Compound	Case	Theory	Remark	Diffusion activation energy [eV]
an extra F atom in amorphous W4N	in one cell, at the highest saddle of the easiest endless path, with nearby atoms W 2.05, W 2.07, W 2.50 Å away, without zero-point energy	PBEsol on rescaled r2SCAN geometries	not checked against measurements; a most stable site has a host atom moved to another place, and a lower one may have been missed; an unconverged hop may be higher; for H in metallic glasses such barriers are mostly above the measured ones; a learned potential made the glass	2.49